{"compound": "C diffusion in fcc Rh along the Σ3 (112) symmetric tilt grain boundary with tilt axis [11̄0]", "method": "PBEsol", "remark": "the same calculation in r2SCAN missed its lab check", "energy of substitutional C above the most favourable C configuration there [eV]": 1.24, "interstitial C energy relative to the most stable C site there [eV]": 0.00}
{"compound": "C diffusion along the Σ11 (113)[11̄0] symmetric tilt grain boundary in fcc Cu", "method": "r2SCAN", "remark": "this method missed its lab check", "energy of substitutional C above the most favourable C configuration there [eV]": 1.01, "interstitial C energy relative to the most stable C site there [eV]": 0.00}
{"compound": "C diffusion along the coincidence interface of Rh(111) with two sheets of graphene", "system": "matched at 13:16 surface cells, rotated by 13.9°, graphene strained by -1.6% and -1.6%", "method": "RPBE+D4", "remark": "the same calculation in r2SCAN missed its lab check; an idealized interface; its electronic state is unsure; its dispersion energy is unsure", "energy of substitutional C above the most favourable C configuration there [eV]": 1.09, "interstitial C energy relative to the most stable C site there [eV]": 0.00}
{"compound": "C diffusion along the coincidence interface between Rh (111) and the N-terminated (0001) face of WC-type TaN", "system": "matched at 16:13 surface cells, rotated by 13.9°, TaN strained by 1.5% and 1.5%", "method": "RPBE", "remark": "the same calculation in r2SCAN missed its lab check; an idealized interface", "energy of substitutional C above the most favourable C configuration there [eV]": 0.00, "interstitial C energy relative to the most stable C site there [eV]": 0.22}
{"compound": "carbon diffusion along the [1̄11]-tilt Σ13 (431) symmetric grain boundary in bcc Mo", "method": "r2SCAN", "remark": "this method missed its lab check", "energy of substitutional C above the most favourable C configuration there [eV]": 1.39, "interstitial C energy relative to the most stable C site there [eV]": 0.00}